First-principles data

Calculations on an ordered monolayer of the carboxylic acid C9H18O2 (R-COOH → RCOO* + ½ H2, R = octyl) on bare Ni(111) surface (3.85 molecules per nm², 1 per cell) with r2SCAN+rVV10 on rev-vdW-DF2 geometries (remark: not checked against measurements; uncertain by about 0.2 μB) yield a Δμ_spin of the ferromagnetic slab (coated − uncoated) of 0.2 μB per molecule.